| formula | symmetry | case | theory | remark | result |
|---|---|---|---|---|---|
| rhombohedral Ga2Ir2Ta2Zr | R-3m | neutral iridium-site vacancy, calculated in a cell of 28 atoms | r2SCAN | - | density of states within about 0.4 eV of the Fermi energy 0.499 states/eV per atom |
| monoclinic MgN6Ti5 | C2/m | - | vdW-DF3-opt2 | - | density of states within about 0.4 eV of the Fermi energy 0.319 states/eV per atom |
| NbVW2 | F-43m | Fe substituting for W (next to 4 V and 4 W), 25% Fe | SCAN+rVV10 | - | density of states within about 0.4 eV of the Fermi energy 0.612 states/eV per atom |
| triclinic C4Mo2NbTi | P-1 | - | rev-vdW-DF2 | - | density of states within about 0.4 eV of the Fermi energy 0.317 states/eV per atom |
| trigonal GaGeY | P3m1 | neutral yttrium-site vacancy, calculated in a cell of 24 atoms | r2SCAN-L | - | density of states within about 0.4 eV of the Fermi energy 0.283 states/eV per atom |
| monoclinic AlAuPd4 | C2/m | neutral hydrogen interstitial, calculated in a cell of 36 atoms | LDA | - | density of states within about 0.4 eV of the Fermi energy 0.509 states/eV per atom |
| tetragonal AuGeIn2Sr | I4mm | sodium substituting for strontium, sublattice concentration 1/5 | LDA | - | density of states within about 0.4 eV of the Fermi energy 0.277 states/eV per atom |
| cubic AgInZn4 | F-43m | - | OFR2 | doubtful | density of states within about 0.4 eV of the Fermi energy 0.358 states/eV per atom |
| tetragonal FeNb5 | P4/mmm | - | PBEsol | - | density of states within about 0.4 eV of the Fermi energy 0.996 states/eV per atom; spin polarization ratio near the Fermi energy 5.92 %; maximum spin magnetic moment on a single atom 1.018 μ_B |
| tetragonal Fe2PdRh | P4/mmm | neutral palladium-site vacancy, calculated in a cell of 32 atoms | PBEsol | - | density of states within about 0.4 eV of the Fermi energy 0.922 states/eV per atom; total spin magnetic moment of the cell 0.000 μ_B; maximum spin magnetic moment on a single atom 2.902 μ_B |
| trigonal Al2CaMgZn2 | P-3m1 | neutral zinc-site vacancy, calculated in a cell of 36 atoms | v2-sregTM | - | density of states within about 0.4 eV of the Fermi energy 0.399 states/eV per atom |
| orthorhombic CrN6Ti3Zr2 | Amm2 | - | r2SCAN | - | density of states within about 0.4 eV of the Fermi energy 0.357 states/eV per atom; spin polarization ratio near the Fermi energy -2.84 %; maximum spin magnetic moment on a single atom 2.852 μ_B |
| BaPt2CuGa4 | R-3m | - | vdW-DF2 | - | density of states within about 0.4 eV of the Fermi energy 0.425 states/eV per atom |
| fcc iron | Fm-3m | zinc substitutional, sublattice concentration 1/27 | PBEsol | doubtful | density of states within about 0.4 eV of the Fermi energy 1.384 states/eV per atom; spin polarization ratio near the Fermi energy 1.16 %; total spin magnetic moment of the cell 7.383 μ_B; maximum spin magnetic moment on a single atom 1.246 μ_B |
| orthorhombic Cu3Pd4Pt | Pmma | neutral platinum-site vacancy, calculated in a cell of 32 atoms | HISS | - | density of states within about 0.4 eV of the Fermi energy 0.389 states/eV per atom |
| tetragonal Ge2Ni2PdW | P4mm | neutral boron interstitial, calculated in a cell of 24 atoms | r2SCAN+rVV10 | - | density of states within about 0.4 eV of the Fermi energy 0.597 states/eV per atom |
| hexagonal IrLa | P63/mmc | - | PBEsol | - | density of states within about 0.4 eV of the Fermi energy 0.448 states/eV per atom |
| hexagonal Pt3Sr2Zn6 | P-62m | - | SG4 | - | density of states within about 0.4 eV of the Fermi energy 0.382 states/eV per atom |
| monoclinic GeSi9Sn4 | Cm | - | OFR2 | - | density of states within about 0.4 eV of the Fermi energy 0.172 states/eV per atom |
| ScNiZn4 | Pmma | La substituting for Sc, 1 in 4 | WC | - | density of states within about 0.4 eV of the Fermi energy 0.511 states/eV per atom |
| SnGeSi3 | C2/m | neutral Sn vacancy, 30-atom cell | mBEEF | - | density of states within about 0.4 eV of the Fermi energy 0.172 states/eV per atom |
| monoclinic AlCa3Mg2 | P2/m | - | r2SCAN | - | density of states within about 0.4 eV of the Fermi energy 0.649 states/eV per atom |
| γ-titanium aluminide | P4/mmm | - | SCAN | - | density of states within about 0.4 eV of the Fermi energy 0.788 states/eV per atom |
| hexagonal PtSn2Ti6 | P-62m | - | rMS-RPBEl | - | density of states within about 0.4 eV of the Fermi energy 1.021 states/eV per atom |